DFT results

Crystal; Space group; System; Functional; Remark; Formation enthalpy [eV]
Ga7P3As2Sb2; P1, no. 1; neutral vacant Sb site (Va_Sb) (site 1 of 2), 28-atom supercell, referenced to the pure elements; r²SCAN+D3(BJ)-ATM+SOC; doubtful: it includes the strain energy of another functional's geometry; 3.23
ScCuSnS3; Cmc21, no. 36; neutral vacant Sn site (Va_Sn), 36-atom supercell, referenced to the pure elements; MACE-MPA-0+D3(BJ) (machine-learned potential); doubtful; 1.23
Pt2Pd5; C2/m; neutral Pt vacancy, 28-atom cell, Pd-rich; PET-OMAD-S (machine-learned potential); -; 1.37
Ra2ScWO6; Fm-3m, no. 225; neutral vacant Ra site (Va_Ra), 40-atom supercell, referenced to the pure elements; HSE06; doubtful: it includes the strain energy of another functional's geometry; 2.16
Ta3WC3; R3m; neutral Ta vacancy (site 2 of 3), 28-atom cell, from the pure elements; LDA; doubtful: it includes the strain energy of another functional's geometry; 4.72
Ag2Al; Cm, no. 8; neutral vacant Ag site (Va_Ag) (site 1 of 4), Al-rich environment, 36 atoms per supercell; TM; doubtful: it includes the strain energy of another functional's geometry; 1.16
KTlTe5; Cm, no. 8; neutral interstitial Te (Te_i), 28-atom supercell, referenced to the pure elements; HSE06; doubtful: it includes the strain energy of another functional's geometry; 1.58
FrNa2P; Pmmn, no. 59; neutral interstitial Na (Na_i), 32-atom supercell, referenced to the pure elements; PBEsol; -; 1.14